Simulation summary

| formula | case | method | remark | E$_{seg}$,min (from a bulk Si interstitial site, negative if bound) [eV] |
|---|---|---|---|---|
| interstitial H at the Σ3 (111)[1-10] symmetric tilt grain boundary in diamond-cubic Si | q = 0, areal solute density of 1 per 1.16 nm² | r2SCAN meta-GGA | not checked against measurements | -0.04 |